Calculated properties

| crystal | space group | system | method | remark | result |
|---|---|---|---|---|---|
| diamond cubic Si | No. 227 | S(Si)–C(i) pair, charge +1, spin 1/2, about Cs symmetry, nucleus: S with 1 C at 1.74 Å and 2 Si at 2.26 Å, part of the defect, 1.74 Å from the atom with the most spin | hybrid DFT (HSE06) | the isotropic part lacks core polarization | isotropic ³³S hyperfine constant -8.02 MHz; uniaxial hyperfine constant (A∥ − a)/2 of sulfur-33 -1.08 MHz |
| Hf-Pd-In compound Hf2Pd2In | No. 127 | r2SCAN structure | r²SCAN + SOC | - | ballistic conductance per unit area across the (001) plane 0.699 ×10¹⁵ S/m²; ballistic conductance per unit area across the (100) plane 0.273 ×10¹⁵ S/m²; ballistic conductance per unit area across the (110) plane 0.253 ×10¹⁵ S/m²; ballistic conductance per unit area across the (101) plane 0.648 ×10¹⁵ S/m²; ballistic conductance per unit area across the (111) plane 0.611 ×10¹⁵ S/m² |
| second transition state in the aqueous cleavage of the Si-H bond of Si(SiH3)(OH)2-H (a cluster model of silicon) by HF | - | 3 further explicit waters, etchant at 1 mol/L, associative path; at this point: Si-H breaks and H transfer | ωB97M-V/SMD//B3LYP-D4 | - | Wiberg bond order between the central Si and the leaving H 0.35; IAO-derived charge of the silicon center 1.46 e; leaving-hydrogen IAO charge -0.27 e |
| clean Mo(110) surface | - | Mo(C6H6)2 adsorbed on a full inhibitor layer of (dimethylamino)trimethylsilane (bound by SiMe3(NMe2) → SiC5H14N* + ½ H2; 2.0 per nm²), 1.54 nm² cell | r²SCAN+rVV10 | - | nearest-neighbor distance from the molecule's C to inhibitor H 2.62 Å; z(Mo, precursor) − z(top heavy atom, undisturbed layer) 2.4 Å; net Bader charge on the adsorbed molecule 0.01 e |
| Ru-Al compound RuAl | No. 221 | He at a vacancy trap on the Al sublattice, He next to 7 Al and 7 Ru, one Ru atom moved from its own site to a site of Al, including the vacancy's formation, He taken from He gas, removed Al referred to the pure element | r²SCAN+rVV10 on rescaled r²SCAN geometries | not checked against measurements | dissolution energy neglecting zero-point vibrations 5.60 eV; solution energy E_sol with r²SCAN ZPE 5.68 eV |
| second intermediate in the aqueous cleavage of the Si-O bond of Si(OH)F2-OH by HF2⁻ | - | 3 further explicit waters, etchant at 1 mol/L, associative path; at this point: adduct | B3LYP-D4/C-PCM | - | silicon–oxygen separation along the bond to the leaving group 1.803 Å |
| diffusion of the Si vacancy along the coincidence interface of Si-terminated NiSi2(111) with Si-terminated 3C-SiC(111) | - | matched at 9:13 surface cells, rotated by 13.9°, SiC strained by 2.9% and 2.9% | DFT (r2SCAN) | this method missed its lab check; an idealized interface | ΔE_seg (reference: same defect in bulk NiSi2, negative = segregation favored) 0.31 eV |
| amorphous SiO2 with one OH group to six Si (modelled as Si36O75H6) | - | one H2 molecule | r²SCAN on r²SCAN+rVV10 geometries | not checked against measurements; the glass is a bond-switching model | binding energy at the deepest site in the host (free gas as zero, negative if bound, median across 5 cells) -0.04 eV |
| aqueous conversion of [HfCl(H2O)7]³⁺ (dodecahedral, singlet) to [HfCl(H2O)8]³⁺ (capped square antiprismatic, singlet) | - | balanced by liquid water | LC-ωPBE-D3(BJ)/SMD//B3LYP-D4 with no outer waters | not checked against measurements | standard ΔG at 25 °C 33.2 kJ mol⁻¹ |
| alpha-Ti | P63/mmc | Mg migration by the vacancy mechanism, path: the lowest for long-range travel within one plane, on Ti's site, paired with a vacancy of Ti | DFT (PBEsol) | - | activation barrier for hopping 0.56 eV |
| gaseous FeF2(CO) | - | name: carbonyldifluoroiron | ωB97X-D3(BJ) | - | Hirshfeld partial charge on iron 0.51 e; Hirshfeld charge q(F) per atom -0.34 e; Hirshfeld charge on the CO ligand 0.18 e; Fe Hirshfeld spin population 3.67; unpaired spin population on each fluorine from Hirshfeld analysis 0.14; Hirshfeld spin population on the carbonyl ligand 0.04 |
| Ba-Hg compound BaHg | No. 221 | - | PBEsol + Boltzmann transport with electron-phonon scattering | the same calculation in r2SCAN missed its lab check on Hall coefficients for a constant mean free path | ordinary RH (295 K, B → 0) 0.568 ×10⁻¹⁰ m³/C; 295 K carrier Hall mobility (phonon scattering only) 2.8 cm²/Vs |
| two-atom system of uncharged Y and Ba in free space | - | lowest electronic state found, classical scattering by the repulsive part of the potential, Y striking Ba at rest, by laboratory energy | scalar-relativistic r²SCAN | not checked against measurements | nuclear contribution to the stopping cross section at 165 eV 465 eV Å²; nuclear contribution to the stopping cross section at 494 eV 855 eV Å²; nuclear contribution to the stopping cross section at 1647 eV 1510 eV Å²; nuclear contribution to the stopping cross section at 4942 eV 2420 eV Å² |
| pre-reaction adduct for gas-phase formation of AlH(CH3)2 and Si(CH3)(NH2)3 from Al(CH3)3 and SiH(NH2)3 | - | singlet; second reactant: a molecular model of a hydride on nitride; surface modeled: silicon nitride | ωB97M-V//ωB97X-D3(BJ) | not checked against measurements | H_rel (298 K, separated reactants as zero) -95.6 kJ mol⁻¹ |
| non-crystalline InGaZnO4 | - | Zn atom (bonded to 5 O; 3.85 Å from the defect) at interstitial H (charge -1; as H on metal; nearest metals Zn at 1.8 Å, In at 2.0 Å, Ga at 2.8 Å, Ga at 3.1 Å and In at 3.2 Å) | DFT (r2SCAN) | such values missed their lab check; a learned potential made the glass; usually not the lowest form at this charge | QCC C_Q for Zn-67 23.0 MHz; EFG asymmetry parameter η 0.82 |
| a-InGaZnO (In:Ga:Zn = 1:1:2) | - | O atom (bonded to 1 Ga and 2 Zn; 3.88 Å from the defect) at an O vacancy (charge +2; the missing O was bonded to 2 In and 2 Zn; nearest metals Zn at 2.0 Å, In at 2.4 Å, In at 2.4 Å, Zn at 3.0 Å and Ga at 3.4 Å) | HSE06 on r²SCAN geometries | such values missed their lab check; a learned potential made the glass; includes a lasting rearrangement of the glass | NQCC C_Q for ¹⁷O 4.91 MHz |
| amorphous In-Zn oxide (In:Zn = 1:3) | - | In atom (with a share of the trapped electrons; neighbours O at 2.20, 2.25, 2.26, 2.27 and 2.38 Å; nearest metal Zn at 2.72 Å; 2.13 Å from the defect) at an O vacancy holding one H (charge -1; as H on metal; the missing O was bonded to 1 In and 3 Zn; nearest metals Zn at 1.5 Å, Zn at 2.0 Å, Zn at 2.1 Å, In at 2.1 Å and In at 3.5 Å) | r²SCAN ΔSCF | not checked against measurements; a learned potential made the glass; it may ionize in a larger cell; metals trap two of the electrons, and in HSE06 such forms are almost never as stable as charge +1; without the cell's charged background, about 0.2 eV higher per unit of positive charge | In 3d core-level binding energy shift relative to the In average in the defect-free film -0.35 eV |
| rutile-structured TiO2 with 2 aluminum substituted for titanium and 1 missing oxygen atom per 8 formula units | - | lowest arrangement found, (001) film at +2% biaxial strain, space group Cm, the ideal rutile cell's axes a ≤ b, single domain at 0 K and fixed strain | r²SCAN+rVV10 with PBEsol's Born charges and ε∞ | this method missed its lab check; undoped rutile TiO2 comes out much too soft | large-signal εr (E ⊥ film plane, ±1 MV/cm) 72.1; induced out-of-plane polarisation at a field of 1 MV/cm, in the stiffer sense 5.99 μC/cm²; ESD (1 MV/cm, field normal to film, stiffer sense) 2.87 J/cm³ |
| a-InGaZnO (In:Ga:Zn = 5:1:6) | - | O atom (neighbours Ga at 1.86 Å (which has 4 O), In at 2.12 Å (5 O), In at 2.28 Å (6 O), In at 2.47 Å (5 O); 2.33 Å from the defect) at interstitial H (charge -1; as H on metal; nearest metals In at 1.9 Å, Zn at 1.9 Å, Zn at 2.4 Å, In at 2.5 Å and Ga at 3.2 Å) | LAK on r²SCAN geometries | such values missed their lab check; a learned potential made the glass; usually not the lowest form at this charge | NQCC C_Q for ¹⁷O 4.45 MHz; EFG asymmetry parameter η 0.29 |
| gas-phase reaction Sc2Cl6 → 2 ScCl3 | - | - | optB88-vdW//PBE0-D3(BJ) | not checked against measurements | ΔH_diss(298 K) 193.1 kJ mol⁻¹ |
| YAgSi (yttrium silver silicide) | No. 189 | r2SCAN structure | HSE06 + Boltzmann transport with a constant mean free path | not checked against measurements | transverse orbital magnetoresistance Δρ/ρ at Bλ = 100 T nm (averaged over three axes) 3.9 %; transverse orbital magnetoresistance Δρ/ρ at Bλ = 1000 T nm (averaged over three axes) 140 %; orbital Δρ∥/ρ0 averaged over three axes at Bℓ = 100 T·nm 1.2 %; orbital Δρ∥/ρ0 averaged over three axes at Bℓ = 1000 T·nm 19 % |
| bare Ir(111) | - | surface Ir atom (bonded to 9 Ir, and to C of the adsorbate; 0.1 Å above the adsorbate-free surface's top heavy atom) beside intact adsorbed HCHO, coverage 0.98 per nm² | RPBE ΔSCF on r²SCAN+rVV10 geometries | at best metastable, as a reacted form is lower | Ir 4f7/2 XPS peak position on a Fermi-referenced binding-energy scale calibrated with one measured line 60.47 eV; Ir 4f7/2 core-level shift with respect to the substrate line -0.33 eV |
| am-As2Se3 | - | - | PBEsol on r²SCAN+rVV10 cells | a learned potential made the glass | calculated Eg (tail states included) 1.23 eV |
| a-In-Ga-O (cation ratio In:Ga = 2:1) | - | O atom (neighbours Ga at 1.89 Å (which has 4 O), Ga at 1.93 Å (4 O), In at 2.17 Å (5 O), In at 2.56 Å (5 O); 1.69 Å from the defect) at an O vacancy (charge +2; the missing O was bonded to 3 In and 1 Ga; nearest metals In at 2.1 Å, Ga at 2.1 Å, In at 2.4 Å, In at 2.7 Å and Ga at 3.1 Å) | LAK ΔSCF on r²SCAN geometries | not checked against measurements; a learned potential made the glass; without the cell's charged background, about 0.2 eV higher per unit of positive charge | O 1s core-level binding energy shift relative to the O average in the defect-free film 1.30 eV |
| thermal ALD cycle Rh(CH2CHCH2)(CO)2 / purge / H2 / purge for Rh on Rh(111) | - | doses: 10 Pa for 2 s then 100 Pa for 10 s, with 5 s purges | a mean-field microkinetic model on RPBE//rev-vdW-DF2 (worse than guessing on published processes) | this model missed its lab check; the model has no sink for the precursor's carbon, so any that stays limits growth | low-temperature edge of the ALD window for temperatures scanned from 50 to 400 °C 100 °C |
| a free-standing (011) film of 16 cation layers cut from polar orthorhombic (Pca21) ZrO2 | - | polar axis c, bare, faces named by its polarization as cut | r²SCAN+rVV10 | not checked against measurements; the film left that phase as it relaxed, and what it became depends on the search | average cation Bader charge in cation layer 7 (counted from the positive polar surface) 2.67 e; average cation Bader charge in cation layer 8 (counted from the positive polar surface) 2.67 e; average cation Bader charge in cation layer 9 (counted from the positive polar surface) 2.68 e; average cation Bader charge in cation layer 10 (counted from the positive polar surface) 2.67 e; average cation Bader charge in cation layer 11 (counted from the positive polar surface) 2.67 e; average cation Bader charge in cation layer 12 (counted from the positive polar surface) 2.67 e |
| SiH4/a-Al2O3 (7.2 F nm⁻²) | - | coverage 0.90 per nm², intact | r²SCAN+rVV10 | one small patch, and a learned potential made the glass; the surface is metastable, as it has a lower form | energy cost of deforming the surface to its adsorbed geometry 0.10 eV; E(adsorbate in adsorbed geometry) − E(relaxed free adsorbate) 0.05 eV; E_int between the deformed adsorbate and surface -0.60 eV; nonlocal dispersion contribution to the adsorption energy -0.15 eV; adsorption-induced change in zero-point energy 0.07 eV; highest-frequency harmonic mode of the adsorbate 2298 1/cm |
| gas-phase dissociative electron attachment e⁻ + 2-C5F8 → CF3CCCF2CF2⁻ (rearranged) + F | - | parent molecule: octafluoro-2-pentyne | r²SCAN-D4//ωB97X-D3(BJ) | not checked against measurements | Eth (thermochemical, 0 K) 2.36 eV |
| a-InGaZnO (In:Ga:Zn = 2:3:1) | - | interstitial H (charge +1) | DFT (r2SCAN) | not checked against measurements; a learned potential made the glass; without the cell's charged background, about 0.2 eV higher per unit of positive charge; with the core hole its sign may differ; some sites include a lasting rearrangement of the glass | defect-induced change in the average initial-state 1s binding energy of the same non-hydroxyl oxygen atoms within 4 Å of the defect (mean across 8 sites) 0.14 eV; initial-state O 1s core-level shift (CLS) in binding energy, averaged over non-OH O within a 4 Å radius of the defect versus the same atoms in the pristine host, lowest among 8 defect sites 0.00 eV; defect-induced change in the average initial-state 1s binding energy of the same non-hydroxyl oxygen atoms within 4 Å of the defect (maximum across 8 sites) 0.25 eV |
| Mo(NH3)F2* → MoF2* + NH3* on the Mo/N-terminated β-Mo2N(001) surface | - | - | RPBE//rev-vdW-DF2 | - | Ea from the adsorbed reactant 0.72 eV |
| the aqueous cleavage of the W-O bond of WO2(OH)-OWO2OH (a cluster model of WO3) by acid hydrolysis with H3O⁺ | - | 3 further explicit waters, etchant at 1 mol/L, hydrolysis | LC-ωPBE-D3(BJ)/SMD//B3LYP-D4 | this method missed its lab check; probably too high, as the hydronium must stay beside the bond; the metal has fewer neighbors than in many solids, so may react far more easily than its film; the metal may hold too few waters; ωB97M-V's barriers on metals are below measured ones; forms with a further bridge, which can be much lower, were left out | overall free-energy barrier ΔG‡ (25 °C, largest climb from the reactants or any earlier minimum) 49.1 kJ mol⁻¹; decadic logarithm of the Eyring–Polanyi rate per bond in s⁻¹ at 25 °C with etchant at 1 mol dm⁻³ 4.2 |
| periodic stack of TiO2 and SiO2 (110) layers sharing one rutile lattice | - | 1 and 1 cation planes in turn, stress-free, space group Pmm2, the ideal rutile cell's axes a ≤ b | PBEsol on r²SCAN+rVV10 geometries | not checked against measurements | mean Ti Born charge Z* parallel to a 5.26 e; mean titanium dynamical effective charge along the b axis 5.26 e; mean titanium Born dynamical charge along c 7.21 e; mean Si Born charge Z* parallel to a 4.50 e; mean silicon dynamical effective charge along the b axis 4.50 e; mean silicon Born dynamical charge along c 4.20 e |